| Compound | Case | Theory | Remark | IP − IP_bare (each from the bulk valence band edge and averaged over both faces) [eV] |
|---|---|---|---|---|
| freestanding Hf0.5Zr0.5O2 membrane with (010) faces and 6 cation layers, derived from the antipolar orthorhombic Pbca polymorph | indexed with a = 10.0 Å, b = 5.2 Å, c = 5.1 Å, alternating Hf/Zr layers, coverage of 2 HF per 51 Å² surface cell on each side | one-shot HSE06 on r2SCAN+rVV10 orbitals and geometries | not checked against measurements; the bare film is only metastable; sensitive to the arrangement of H | -0.86 |